First-principles data

* TaWC2 (Pmm2): DFT-LDA D(E) averaged from about 0.4 eV below to about 0.4 eV above E<sub>F</sub> 0.546 states/eV per atom
* WZrO<sub>5</sub> (Cc, no. 9): DFT-LDA average volume per atom 11.8 A^3/atom
* Ti<sub>2</sub>HfSi<sub>3</sub>C<sub>6</sub> (Cm, no. 8), (010)-oriented surface, 14.5-Å-thick slab: DFT (PBEsol) (remark: doubtful: it includes the strain energy of another functional's geometry) E<sub>surf</sub> 1.89 J/m2
* rhombohedral CsGeBr3 (R3m), Ag substituting for Ge, 1 in 7: DFT (PBE) substitution energy E<sub>sub</sub> 1.20 eV
* RuPdZnPb (P4mm): MACE-MPA-0 (machine-learned potential) (remark: without LO-TO splitting) ω<sub>max</sub>(Γ) 147 cm-1
* SnPt, (10-10) film, thickness ~7 Å, Pb replacing the outermost Sn atoms: DFT-LDA D(E) averaged from about 0.2 eV below to about 0.2 eV above E<sub>F</sub> 0.458 states/eV per atom
* B<sub>2</sub>NP (R3m, no. 160), (11-20)-oriented surface, 5.8-Å-thick slab: LAK (remark: doubtful: it includes the strain energy of another functional's geometry) E<sub>surf</sub> -0.19 J/m2
* Ge2 Mo1 Si2 Ta1(100) slab (C2/m, No. 12), 12.2 Å film: DFT (PBE) D(E) averaged from about 0.2 eV below to about 0.2 eV above E<sub>F</sub> 0.572 states/eV per atom
* Fe<sub>2</sub>SrAs<sub>2</sub> (I4/mmm, no. 139), tin at the arsenic position, with 10% tin: DFT (PBE) (remark: doubtful) D(E) averaged from about 0.4 eV below to about 0.4 eV above E<sub>F</sub> 0.767 states/eV per atom
* Tl<sub>2</sub>SiF<sub>6</sub> (Fm-3m, no. 225), mercury at the thallium position, 1/8 substitution: DFT (PBEsol) total spin magnetic moment of the cell 0.999 μB, largest on-site spin moment 0.519 μB
* AlGaAs<sub>2</sub> (P3m1, no. 156), (11-20)-oriented surface, 4.0-Å-thick slab: HSE06 hybrid DFT theoretical band gap E<sub>g</sub> 2.63 eV
* ScYO3 (R3c), Cl substituting for O, 16.7% Cl: r2SCAN meta-GGA lattice constant a 5.746 Å, unit-cell parameter c 15.84 Å, mean distance between the dopant and its 4 nearest neighbours 2.693 Å, per-atom volume change ΔV/V<sub>0</sub> 15.11 %
* B20 CoSi, (001)-oriented surface, 11.1-Å-thick slab: PET-OMat-S (machine-learned potential) E<sub>surf</sub> 1.88 J/m2
* SrAl4 (I4/mmm), neutral N interstitial, 25-atom cell: DFT (PBEsol) D(E) averaged from about 0.4 eV below to about 0.4 eV above E<sub>F</sub> 0.266 states/eV per atom
* Mo<sub>4</sub>W (Fmmm, no. 69), (010)-oriented surface, 6.6-Å-thick slab: DFT-LDA WF 5.03 eV
* Nb<sub>4</sub>As<sub>3</sub>N (C2, no. 5): DFT (PBE) E<sub>form</sub> -0.50 eV per atom